Calculations on the O atom (of those within 4 Å) whose 1s level changes most at an O vacancy holding one H (charge +1) in amorphous In-Ga-Zn oxide (In:Ga:Zn = 2:1:2) with LAK ΔSCF on r²SCAN geometries (remark: not checked against measurements; a learned potential made the glass; without the cell's charged background, about 0.2 eV higher per unit of positive charge; some sites include a lasting rearrangement of the glass) yield an O 1s core-level shift (CLS) averaged over 12 sites and referenced to the mean O binding energy in the defect-free film of 0.15 eV, a lowest of 12 site-resolved oxygen 1s binding-energy shifts, with the oxygen mean in the defect-free film taken as zero of -0.45 eV and an O 1s BE shift vs. the defect-free film's O mean (highest of 12 sites) of 0.87 eV.

With PBEsol on r²SCAN+rVV10 geometries, we obtain for a free-standing (100) film of 6 cation layers cut from polar orthorhombic (Pca21) HfO2 (polar axis c, 2×1 cell, bare) (remark: not checked against measurements) a surface energy (mean of both faces) of 1.63 J m-2, a relative energy ΔE referenced to monoclinic P21/c bulk of 489.2 meV per cation, a bulk energy of the parent phase with respect to monoclinic P21/c bulk of 60.0 meV per cation and an absolute value of the vacuum-level discontinuity across the film of 0.00 eV.

Calculations on the reaction Rh(EtCp)(CO)2(g) + 16 H2O(g) → Rh(s) + 9 CO2(g) + 41/2 H2(g) with r²SCAN+rVV10//rev-vdW-DF2 (remark: this method missed its lab check, putting depositions too far uphill) yield an electronic contribution to the reaction energy of 8.23 eV, a ΔrG at 200 °C, pi = 1 bar for every gas of -1.53 eV, a ΔrG at 300 °C, pi = 1 bar for every gas of -2.81 eV and a ΔrG at 400 °C, pi = 1 bar for every gas of -4.15 eV.

With r²SCAN, we obtain for cadmium telluride (CdTe) [F-43m] (stretched along [100], otherwise unconstrained) a length of the most stretched Cd–Te bond at 27.5% tensile strain of 2.981 Å and a length of the most stretched Cd–Te bond at 30% tensile strain of 3.002 Å.

Calculations on the reaction Ru(tmm)(CO)3 → Ru(tmm)(CO)2* + CO (Ru(tmm)(CO)3 = tricarbonyl(trimethylenemethane)ruthenium) at a full inhibitor layer of pivalic acid (bound by tBuCOOH + NH2* → C5H9O2* + NH3; 3.4 per nm²), less one molecule per cell, on amorphous Si3N4 with 4.3 NH2 and 4.3 NH per nm² (1.16 nm² cell) with r²SCAN+rVV10 (remark: an unconfirmed saddle; one patch of a glass that a learned potential made; the slab has a lower form) yield a q_Bader of the reacting N atom at the transition state of -1.56 e, a q_Bader of the reacting Ru atom at the transition state of 0.86 e and a q_Bader of the reacting C atom at the transition state of 1.12 e.

Calculations on a Si dangling bond (backed by two Si and one O) near the interface of SiO2 on Si(001) (1.2 Å into the Si from interface 1, total charge 0, reaction: Si• + HCl → Si-Cl + H) with r²SCAN+rVV10 (remark: one path at one site in one model; the released atom ends up bonded, not free; an end point may not be fully relaxed; the path dips below its start; not checked against measurements) yield an EIS relative to neutral DB + HCl(g) of 0.04 eV.

With optB88-vdW//rev-vdW-DF2, we obtain for star-C4 adsorbed on Al-terminated RuAl(100) (star-C4: three bare carbon atoms around a fourth) (remark: the same calculation in rev-vdW-DF2 missed its lab check; some starts fell apart, so it may be short-lived) a formation energy ΔEf with respect to gaseous CH4 and H2 of 10.07 eV.

Calculations on N2_ad → 2 N_ad on Mo(110) with a preadsorbed F layer of 10.7 atoms nm⁻² (A = 1.12 nm²) with harmonic transition-state theory on r²SCAN+rVV10//rev-vdW-DF2 (remark: the same calculation in rev-vdW-DF2 missed its lab check on clean surfaces' barriers; the layer has a lower arrangement that the search missed; the layer rearranges into a higher form than its reference, and a lower one may exist; any barrier to entering the layer is left out) yield a log10 of the probability of reaction per impinging gas molecule at 300 °C, provided the layer does not block it of -0.4.

With PBEsol on HSE06 geometries, we obtain for In-site Cu in cubic indium oxide (charge 0, spin 1, on the In site with 6 O at a mean 2.18 Å, about S6 symmetry, nucleus: In with 6 O at 2.14 to 2.23 Å, 6.36 Å from the atom with the most spin, mean of 6 alike) (remark: the isotropic part lacks core polarization) a ¹¹⁵In isotropic hyperfine constant of -1.35 MHz and a b(¹¹⁵In) (A∥ = a + 2b) of 0.06 MHz.

Calculations on an O atom (bonded to 3 In; 2.45 Å from the defect) at an O vacancy (charge 0; the missing O was bonded to 4 In; nearest metals In at 1.8 Å, In at 2.0 Å, In at 2.8 Å, In at 2.8 Å and In at 3.7 Å) in amorphous In-Zn oxide (In:Zn = 5:1) with LAK on r²SCAN geometries (remark: such values missed their lab check; a learned potential made the glass; the structure isn't a minimum in HSE06; it may ionize in a larger cell; includes a lasting rearrangement of the glass) yield a ¹⁷O NMR quadrupolar coupling parameter C_Q of 3.82 MHz.

With r²SCAN+rVV10 with its own Born charges and ε∞, we obtain for SrTiO3 in its perovskite form ((111) film at +3% biaxial strain, space group Cc, pseudocubic axes a ≤ b ≤ c, single domain at 0 K and fixed strain) (remark: this method missed its lab check; the cell is polar, so this may be a frozen ferroelectric's response; omits the quantum motion that keeps real SrTiO3 non-polar) a static dielectric constant along a of 57.2, a static permittivity in the b direction of 100 and a total (ionic + electronic) dielectric constant in the c direction of 102.

Calculations on the reaction Mo(NH3)F2* → Mo(NH3)F* + F* on Mo/N-terminated β-Mo2N(001) with optB88-vdW//rev-vdW-DF2 (remark: the same calculation in rev-vdW-DF2 missed its lab check) yield a reaction barrier measured from the adsorbed reactant of 0.83 eV.

Calculations on an MFM capacitor of tetragonal (P4mm) KNbO3 (001) with its TiC(001) top and bottom electrodes shorted (16 cation planes thick, ending in NbO2 below and KO above, rock-salt TiC strained to fit the film, abrupt single-domain model, polarized toward the top interface, at the interface that the polarization points toward) with r²SCAN+rVV10 (remark: not checked against measurements; the electrode is strained by up to 8.1%) yield a number of contacts from film O to electrode Ti, normalized by interface area of 6.3 per nm², a shortest O(film)–Ti(electrode) distance of 1.94 Å, a mean contact distance between the film's oxygen and the electrode's titanium atoms of 1.94 Å, a number of contacts from film K to electrode Ti, normalized by interface area of 31.7 per nm², a shortest K(film)–Ti(electrode) distance of 3.10 Å and a mean contact distance between the film's potassium and the electrode's titanium atoms of 3.41 Å.

With RPBE, we obtain for Si-site Pt in dinickel silicide (Ni2Si) [Pnma] (remark: not checked against measurements) a formation energy above that of the most favorable Pt site, at the Ni-rich extreme where the formation energy of a native defect falls to zero of 0.16 eV, a formation energy above that of the most favorable Pt site, at the Si-rich extreme where the formation energy of a native defect falls to zero of 3.22 eV and a formation energy above that of the most favorable Pt site, for chemical potentials at the middle of their allowed range of 1.69 eV.

Calculations on an isolated pair of neutral K and I atoms (lowest electronic state found, classical scattering by the repulsive part of the potential, K striking I at rest, by laboratory energy) with scalar-relativistic r²SCAN (remark: not checked against measurements) yield a −(1/N)(dE/dx)_n at E = 131 eV of 241 eV Å², a −(1/N)(dE/dx)_n at E = 392 eV of 419 eV Å², a −(1/N)(dE/dx)_n at E = 1308 eV of 686 eV Å² and a −(1/N)(dE/dx)_n at E = 3924 eV of 1010 eV Å².

Calculations on a dangling bond of C3≡Si• type near the Al2O3/4H-SiC(0001) interface (0.8 Å into the 4H-SiC from interface 1, the Si face, (0001), of 4H-SiC against Al2O3, total charge +1, reaction: Si-H → bare Si + H in a nearby bond) with HISS (remark: one path at one site in one model; the end is hardly a minimum; the same calculation in HSE06 missed its lab check) yield an energy of the final state relative to the neutral passivated site alone and a hole at the valence edge of 4H-SiC of 2.05 eV.